Computed values

According to r2SCAN, Remeika phase Y3Co4Ge13 has a Fermi-level density of states of 0.29 per eV per atom.

At the r2SCAN level, intermetallic MgAgIn in P-62m shows a Fermi-level density of states of 0.29 per eV per atom.

According to r2SCAN, intermetallic Sr2Ga5Al3 in P-4m2 has a Fermi-level density of states of 0.20 per eV per atom.

According to r2SCAN, intermetallic NbPtAuZn in P4mm has a Fermi-level density of states of 0.49 per eV per atom.

According to r2SCAN+U, CsW2O6 (cesium tungsten oxide) in I41/amd has a Fermi-level density of states of 0.061 per eV per atom.

According to r2SCAN, intermetallic Y2AgZn16 in R3m has a Fermi-level density of states of 0.27 per eV per atom.

According to r2SCAN+rVV10, RbMgSnTe3 in P21/m has a Fermi-level density of states of 0.34 per eV per atom.

At the r2SCAN level, intermetallic PaCo2Ni in P4/mmm shows a Fermi-level density of states of 0.62 per eV per atom.